Simulation summary

formula  system  method  remark  adsorption energy for molecular (undissociated) adsorption, negative if favourable [eV]
amorphous WO3 with 4.1 OH per nm² (a model of tungsten's native oxide)  MoO2Cl2 adsorbed on a full inhibitor layer of bis(dimethylamino)dimethylsilane (bound by SiMe2(NMe2)2 + 2 H* → SiC4H13N* + C2H7N; 2.0 per nm²), less one molecule per cell,, 1.46 nm² cell  ωB97M-V//r2SCAN+rVV10  not checked against measurements; one patch of a glass that a learned potential made  -1.21